Simulation summary

1. alpha-quartz silicon dioxide (P3221), Fe_i, net spin 3 μB at charge +1 and 4 μB at charge 0, in a metastable form at charge +1: DD-r2SCAN (remark: one vibration describes it poorly; such values missed their lab check) Huang Rhys factor (charge +1, from the geometry of charge 0) 74, effective phonon energy (charge +1, along the +1/0 configuration coordinate) 49 meV, effective phonon energy (charge 0, along the +1/0 configuration coordinate) 24 meV, emission width at 0 K (hole capture at charge 0) 0.53 eV
2. monoclinic hafnium dioxide (P21/c), W_Hf, net spin 2 μB at charge -2 and 1 μB at charge -3, in a metastable form at charge -2: HSE06 (remark: one charge is never the lowest (negative U); the same atoms are lower as another defect; one vibration describes it poorly; from an extrapolated curve; such values missed their lab check) Huang Rhys factor (charge -3, from the geometry of charge -2) 81